Calculated properties

Formula	Space group	Method	Result
ScNb3(PO4)6	#146	r²SCAN	hole mass (in the ab plane) 9.8 m_e; hole mass (along c) 8.2 m_e
CaPdF5	#71	r²SCAN	hole mass (along a) 0.15 m_e; hole mass (along b) 3.3 m_e
PdTe2O5	#15	r2SCAN+rVV10	hole mass (along c) 1.9 m_e; hole mass (along b) 3.9 m_e
BaSrCdBiAs	#36	r2SCAN+rVV10	hole mass (along a) 0.15 m_e; hole mass (along b) 1.0 m_e; hole mass (along c) 1.4 m_e
La3PS6	#36	r2SCAN+rVV10	hole mass (along c) 0.76 m_e; hole mass (along a) 3.2 m_e; hole mass (along b) 12 m_e
MnCrVO4	#74	r2SCAN+U	hole mass (along c) 2.8 m_e; hole mass (along a) 8.8 m_e; hole mass (along b) 9.4 m_e
CaSbO2I	Cmcm	r²SCAN	hole mass (along a) 0.84 m_e; hole mass (along c) 1.5 m_e; hole mass (along b) 2.3 m_e
LiI	#194	r2SCAN+rVV10	hole mass (in the ab plane) 1.4 m_e; hole mass (along c) 2.9 m_e
LiCoF6	#2	r2SCAN+U	hole mass (at 3° from c) 4.7 m_e; hole mass (at 21° from the normal to the ac plane) 10 m_e
K4ZnBi2	#20	r2SCAN+rVV10	hole mass (along c) 0.97 m_e; hole mass (along b) 2.7 m_e; hole mass (along a) 5.4 m_e
monoclinic Cu3SbS3	-	r²SCAN	hole mass (along b) 0.49 m_e; hole mass (at 20° from a) 1.3 m_e; hole mass (at 20° from the normal to the ab plane) 2.0 m_e
AgSCl5	Imma	r2SCAN+rVV10	hole mass (along b) 2.1 m_e; hole mass (along a) 2.4 m_e; hole mass (along c) 2.8 m_e
K2TlRhBr6	R-3	r2SCAN+rVV10	hole mass (in the ab plane) 5.4 m_e; hole mass (along c) 4.5 m_e
Ca2Al3O5(OH)3	Cmce	r²SCAN	hole mass (along a) 6.5 m_e; hole mass (along b) 7.2 m_e; hole mass (along c) 13 m_e
Np(P2S6)2	#88	r²SCAN	hole mass (in the ab plane) 14 m_e; hole mass (along c) 1.2 m_e
Na10O3Cl4	#139	r²SCAN	hole mass (in the ab plane) 4.5 m_e